First-principles data

r2SCAN+rVV10 predicts that the reaction N-GaEt2* + N2H4 → N-GaEt(NHNH2)* + C2H6 (co-reactant's ligand exchange; following N-H* + GaEt3 → N-GaEt2* + C2H6; the grafted Ga is bonded to one N and one NH2 of the surface) on β-phase Si3N4(0001) at coverages of 6.0 NH2 nm⁻² and 6.0 NH nm⁻² (1.50 nm² cell) has a μ_after − μ_before for the surface in this step (per cell, outward component, without any gaseous product) of -0.02 e Å.

r2SCAN+rVV10 predicts that the reaction O-H* + SiMe(OMe)3 + MeNH2 → O-SiMe(OMe)2* + MeOH + MeNH2 (first ligand exchange) on α-cristobalite SiO2(101) with 4.9 single silanols per nm² (1.63 nm² cell) has a μ_after − μ_before for the surface in this step (per cell, outward component, without any gaseous product) of 0.53 e Å.